When Ni_i in zincblende zinc sulfide is calculated with DD-RSH-CAM (remark: a lower state may be missing; this method missed its lab check on levels), the spectral width of the emission at room temperature (e⁻ capture, initial q = +2) is 0.37 eV.
When Au_Ga in Al1 Ga3 P4 [P-43m, no. 215] (atomically ordered alloy) is calculated with hybrid DFT (HSE06), the emission FWHM at room temperature for hole capture in charge state -2 is 0.25 eV.
We ran hybrid DFT (HSE06) on Ag_Zn in S3 Se1 Zn4 [P-43m, no. 215] (atomically ordered alloy) and found that its spectral width of the emission at room temperature (e⁻ capture, initial q = 0) is 0.28 eV.
We ran DD-RSH-CAM on Rh_Hf in HZO [P-1, no. 2] (atomically ordered alloy) and found that its spectral width of the emission at room temperature (e⁻ capture, initial q = 0) is 0.64 eV.
When Pd_Ge in rutile germanium dioxide [P4_2/mnm, no. 136] is calculated with hybrid DFT (HSE06), the emission FWHM at room temperature for hole capture in charge state -1 is 0.71 eV.
When As_O in zinc orthostannate [P4_122, no. 91] (occupying Wyckoff position 8d, a site with 3 Zn and 1 Sn contacts averaging 2.04 Å) is calculated with DD-RSH-CAM (remark: a lower state may be missing; this method missed its lab check on levels), the emission FWHM at room temperature for hole capture in charge state -1 is 0.56 eV.
When Ni_Mg in Mg1 Se2 Zn1 [P-4m2, no. 115] (atomically ordered alloy) is calculated with hybrid DFT (HSE06) (remark: this method missed its lab check on levels), the emission FWHM at room temperature for hole capture in charge state -1 is 0.28 eV.
We ran DD-RSH-CAM on Nb_Mg in Mg1 Se8 Zn7 [F-43m, no. 216] (atomically ordered alloy) and found that its spectral width of the emission at room temperature (e⁻ capture, initial q = +2) is 0.34 eV.
We ran DD-RSH-CAM on Ru_i in Ge4 S1 Se3 [P-1, no. 2] (atomically ordered alloy) (remark: a lower state may be missing; a charge may not be stable; this method missed its lab check on levels) and found that its spectral width of the emission at room temperature (e⁻ capture, initial q = +1) is 0.28 eV.
When Li_Al in Al7 Ga1 N8 [Cm, no. 8] (alloy with ordered site occupancy, 2a crystallographic site with 4 adjacent nitrogen atoms, 1.90 Å away on average) is calculated with DD-RSH-CAM (remark: a lower state may be missing), the spectral width of the emission at room temperature (e⁻ capture, initial q = -1) is 0.65 eV.
When Ce_Y in YAG (YAG) [Ia-3d, no. 230] is calculated with hybrid DFT (HSE06) (remark: not checked against measurements), the spectral width of the emission at room temperature (e⁻ capture, initial q = +1) is 0.73 eV.
We ran DD-RSH-CAM on a vanadium atom occupying an aluminum lattice site in magnesium aluminate spinel [Fd-3m, no. 227] (remark: this method missed its lab check on levels) and found that its spectral width of the emission at room temperature (e⁻ capture, initial q = +1) is 0.84 eV.
When Cu_Ge in Ge4 S3 Se1 [P-1, no. 2] (ordered alloy, Wyckoff 2i, site coordination 2 S + 1 Se, d_avg = 2.48 Å) is calculated with DD-RSH-CAM (remark: this method missed its lab check on levels), the spectral width of the emission at room temperature (e⁻ capture, initial q = 0) is 0.27 eV.
When Pd on Al's site in Al4Sb3As [P-43m] (an ordered alloy) is calculated with hybrid DFT (HSE06), the spectral width of the emission at room temperature (e⁻ capture, initial q = 0) is 0.23 eV.
When Mo_i in Al1 In1 P2 [P-4m2, no. 115] is calculated with hybrid DFT (HSE06) (remark: a lower state may be missing; this method missed its lab check on levels), the emission FWHM at room temperature for hole capture in charge state 0 is 0.24 eV.